Calculated properties

crystal & symmetry & functional & remark & net moment [μB per atom] \\
\hline
VCrO4 & Cmmm & r2SCAN & - & 0.50 \\
Nb2CH & R-3m & r2SCAN & - & 0.00 \\
Nb4Ca3KO12 & Im-3 & r2SCAN & - & 0.00 \\
Y3LaC2S2 & R-3m & HSE06 & - & 0.00 \\
beta-Zn2P2O7 & C2/m & HSE06 & - & 0.00 \\
BaThO3 & Pm-3m & r2SCAN & - & 0.00 \\
MgPb4TeSe4 & I4/m & r²SCAN+rVV10 & - & 0.00 \\
VMg3O4 & R-3m & r²SCAN+U & - & 0.00 \\
Y4LiN4 & I4/mmm & r2SCAN & the magnetic order is undecided & 0.11 \\
Nb3TiTe3I5 & R3m & r²SCAN+rVV10 & - & 0.17 \\
Ge2Si5As & P-3m1 & r²SCAN+D4 & - & 0.00 \\
Ba3Li2Te2F4 & I4/mmm & HSEsol & - & 0.00 \\